SrCoSn2 in Cmcm was studied in r²SCAN, where its G equals 33.8 GPa, its Young's modulus equals 83.4 GPa, its Poisson's coefficient ν equals 0.24, its mass per unit volume equals 6.71 g/cm^3, its bulk modulus −V(∂P/∂V) equals 49.9 GPa and its A^U equals 0.63.

K2PuCl5 in Pnma was studied in r2SCAN+rVV10, where its G equals 13.5 GPa, its Young's modulus equals 34.2 GPa, its Poisson's coefficient ν equals 0.26, its mass per unit volume equals 3.87 g/cm^3, its bulk modulus −V(∂P/∂V) equals 23.2 GPa and its A^U equals 0.37.

Within r²SCAN, LaNi2Si2 in P4/nmm is found to have a G of 63.3 GPa, a Young's modulus of 163 GPa, a Poisson's coefficient ν of 0.29, a mass per unit volume of 6.45 g/cm^3, a bulk modulus −V(∂P/∂V) of 129 GPa and an A^U of 0.79.

Within r²SCAN, Pd6AgSn in P4/mmm is found to have a G of 38.6 GPa, a Young's modulus of 107 GPa, a Poisson's coefficient ν of 0.39, a mass per unit volume of 11.4 g/cm^3, a bulk modulus −V(∂P/∂V) of 161 GPa and an A^U of 2.4.

Within r²SCAN, BaMg2IrAl in P4/mmm is found to have a G of 32.4 GPa, a Young's modulus of 82.6 GPa, a Poisson's coefficient ν of 0.27, a mass per unit volume of 5.33 g/cm^3, a bulk modulus −V(∂P/∂V) of 60.1 GPa and an A^U of 3.4.

CuC5NH5Cl3 in P-1 was studied in r2SCAN+rVV10, where its G equals 9.3 GPa, its Young's modulus equals 24.7 GPa, its Poisson's coefficient ν equals 0.33, its mass per unit volume equals 2.30 g/cm^3, its bulk modulus −V(∂P/∂V) equals 20.5 GPa and its A^U equals 6.5.

Sr3Rh4Sn4 in I-43m was studied in r²SCAN, where its G equals 32.2 GPa, its Young's modulus equals 86.0 GPa, its Poisson's coefficient ν equals 0.33, its mass per unit volume equals 7.15 g/cm^3, its bulk modulus −V(∂P/∂V) equals 86.2 GPa and its A^U equals 0.01.

Within r2SCAN+rVV10, ordered Hg0.2Cd0.8S in R3m is found to have a G of 15.4 GPa, a Young's modulus of 42.7 GPa, a Poisson's coefficient ν of 0.39, a mass per unit volume of 5.35 g/cm^3, a bulk modulus −V(∂P/∂V) of 62.8 GPa and an A^U of 1.5. As measured, Hg0.2Cd0.8S (phase not stated) has a density of 5.492 g/cm³ (orthorhombic, calculated from X-ray cell).

Within r2SCAN+rVV10, AgCuZnGeTe4 in I-4 is found to have a G of 20.3 GPa, a Young's modulus of 53.9 GPa, a Poisson's coefficient ν of 0.33, a mass per unit volume of 6.00 g/cm^3, a bulk modulus −V(∂P/∂V) of 52.8 GPa and an A^U of 0.75.

Within r2SCAN+rVV10, C5H6BiCl4N in Cc is found to have a G of 4.2 GPa, a Young's modulus of 11.4 GPa, a Poisson's coefficient ν of 0.37, a mass per unit volume of 2.79 g/cm^3, a bulk modulus −V(∂P/∂V) of 13.4 GPa and an A^U of 4.7.

Within r2SCAN+rVV10, Cs2LiLuCl6 in Fm-3m is found to have a G of 15.2 GPa, a Young's modulus of 38.5 GPa, a Poisson's coefficient ν of 0.26, a mass per unit volume of 4.01 g/cm^3, a bulk modulus −V(∂P/∂V) of 27.0 GPa and an A^U of 0.23.

Within r²SCAN, Ta6NbW in Cmmm is found to have a G of 65.5 GPa, a Young's modulus of 178 GPa, a Poisson's coefficient ν of 0.36, a mass per unit volume of 16 g/cm^3, a bulk modulus −V(∂P/∂V) of 210 GPa and an A^U of 0.00.